Calculated properties

When TlTeS (P1) is calculated with PET-OMat-S (machine-learned potential), the volume is 33.1 Å³/atom.
We ran WC on digallium pentatelluride (I4/m) (ε_biax = +2.4% in the (001) plane) and found that its volume is 31.8 Å³/atom.
We ran r2SCAN on Sr2SeF2 (I4/mmm) and found that its volume is 20.6 Å³/atom.
We ran r2SCAN on CaSF (C2/m) and found that its volume is 17.7 Å³/atom.
We ran PET-MAD-S 1.6 (machine-learned potential) on Sn2CdPb2S5 (R-3m) (ε_biax = +1.5% in the (0001) plane) and found that its volume is 24.9 Å³/atom.
When BiCa4Te2Br (I4/mmm) is calculated with r2SCAN+D3(BJ)-ATM+SOC, the volume is 31.6 Å³/atom.
When MoV2 (P-3m1) is calculated with PBEsol, the volume is 13.7 Å³/atom.
We ran PET-MAD-S 1.6 (machine-learned potential) on NaFeS3 (R-3) (+2% biaxial strain in the (0001) plane) (remark: doubtful: it relaxed to a cell whose proportions differ from the given one's by over 8%) and found that its volume is 18.8 Å³/atom.
We ran r2SCAN on BiLi2Rb2Cs2Sb (Pm) and found that its volume is 42.4 Å³/atom.
When Zn2BeMgO4 (P3m1) is calculated with MS1, the volume is 10.8 Å³/atom.
We ran PBEsol on CaZn2H3O3F3 (Cm) and found that its volume is 10.9 Å³/atom.
We ran PBEsol on CoPt8 (I4/mmm) (+1.5% biaxial strain in the (001) plane) and found that its volume is 14.8 Å³/atom.